First-principles data

Calculations on a complex of an oxygen vacancy defect and magnesium substituting for scandium (Vac_O–Mg_Sc) in cubic Sc2O3 (charge +1, on the Sc site with 6 O at 2.08 to 2.16 Å) with DFT (r2SCAN) yield a net atomic charge from Bader analysis for one Sc atom 3.2 Å from the center of the defect of 2.01 e, a net atomic charge from Bader analysis for one O atom 3.2 Å from the center of the defect of -1.40 e, a net atomic charge from Bader analysis for one O atom 3.3 Å from the center of the defect of -1.41 e, a net atomic charge from Bader analysis for one Sc atom 3.5 Å from the center of the defect of 2.08 e, an avg. Bader charge (2 Sc sites, 3.6 Å from defect center) of 2.08 e and a net atomic charge from Bader analysis for one O atom 4.4 Å from the center of the defect of -1.39 e.